Computed values

AuRb<sub>2</sub>Br (Cmcm, no. 63) / r2SCAN+rVV10 shifted to the HSE06 gap / index of refraction for a-polarized light (589 nm) 2.27 / refractive index at 589 nm for light polarized along b 2.42 / refractive index at 589 nm for light polarized along c 2.69
Pb5ZrTi4O15 (Cmm2) / r²SCAN / number of 3d electrons per titanium atom in filled states 2.0 / DOS-weighted average of E − E<sub>VBM</sub> over occupied Ti 3d states -3.54 eV / number of 2p electrons per oxygen atom in filled states 4.9 / DOS-weighted average of E − E<sub>VBM</sub> over occupied O 2p states -2.77 eV
FrCuH4 (C2/m) / HSE06 / calculated smallest valence-to-conduction band separation at the same k-point 2.81 eV / calculated E<sub>g</sub> (with SOC) 2.71 eV / calculated E<sub>g</sub>^dir (with SOC) 2.80 eV
RhNi<sub>2</sub>Sr<sub>2</sub> (Immm, no. 71) / r²SCAN / density of electronic states at ε<sub>F</sub> 0.48 per eV per atom